Within rev-vdW-DF2 on r2SCAN+rVV10 geometries, one Ar atom in amorphous-phase TiO2 (lowest-energy site in one cell, centered 2.11 Å from the nearest atom of the pristine glass, shortest contact Ar–O 2.61 Å) (remark: not checked against measurements; a learned potential made the glass) is found to have an E_sol (vs. free gas, < 0 if bound) of 1.28 eV.